Calculated properties

α-cristobalite SiO2(101) with 4.9 single silanols per nm², Mo atom (in C6H18MoN3; bonded to 3 N, and to O of the surface) of the adsorbed product of the step O-H* + Mo(NMe2)4 → O-Mo(NMe2)3* + HNMe2, coverage 0.61 per nm² by PBEsol ΔSCF on r2SCAN+rVV10 geometries (remark: not checked against measurements; the product may have lower forms; less sure for a transition metal in a compound) -> core-level Mo 3d5/2 binding-energy shift (relative to Mo bonded to 4 N in gaseous Mo(NMe2)4) 1.02 eV
hydroxylated monoclinic HfO2(-111), with 2.3 terminal OH, 2.3 bridging OH and 2.3 H2O per nm², Mo atom (bonded to 6 C) of intact adsorbed Mo(CO)6, coverage 0.76 per nm² by PBEsol ΔSCF on r2SCAN+rVV10 geometries (remark: not checked against measurements; less sure for a transition metal in a compound) -> core-level Mo 3d5/2 binding-energy shift (relative to Mo bonded to 6 C in gaseous hexacarbonylmolybdenum) -0.51 eV